First-principles data

Task: estimate the r2SCAN-L result for a freestanding sheet of iridium tin sulfide IrSnS₄ (P2/m) (2 layers).
Answer: IP 5.79 eV

Task: estimate the r2SCAN+rVV10 result for the (101) face of BaCaPb intermetallic (P4/nmm) (4.4 Å film).
Answer: IP 2.47 eV

Task: estimate the DFT-r2SCAN result for the (100) surface of KAgInCl6 (C2) (13.8 Å film).
Answer: IP 6.75 eV

Task: estimate the DFT-r2SCAN result for the (110) surface of Ga2AsBi (I-42d) (14.9 Å film).
Answer: IP 4.58 eV

Task: estimate the HSE06+D3 result for a freestanding sheet of Y₂CBr₂ (R3̄m) (1 layer).
Answer: IP 6.20 eV

Task: estimate the PBEsol+D3(BJ) result for the In₂AlAsSb₂(100) surface (I4̄m2) (8.8 Å film).
Answer: IP 4.62 eV

Q: What does HISS give for the Pb₄O₂SBr₂(010) surface (C2/m) (8.1 Å film)?
A: The IP is 5.88 eV.

Q: What does DFT-PBEsol give for the Zn₂SeTe(110) surface (I4̄2d) (6.2 Å film)?
A: The IP is 5.40 eV.

Q: What does DFT-PBEsol give for the (010) surface of AgCdGaTe3 (Cm) (4.4 Å film)?
A: The IP is 5.12 eV.

Task: estimate the r2SCAN+rVV10 result for a freestanding sheet of SnGeTe₂ (Pmc2₁) (2 layers) (remark: doubtful: the cells may differ in a second way, such as a distortion that only some of them made, so their differences needn't come from the stated change).
Answer: IP 3.92 eV

Task: estimate the DFT-HSE06 result for the (11-20) surface of NaLuO2 (R-3m) (9.9 Å film).
Answer: IP 5.09 eV

Task: estimate the DFT-PBEsol result for the (100) surface of Cs2GeF2Cl4 (I4/mmm) (7.0 Å film).
Answer: IP 6.76 eV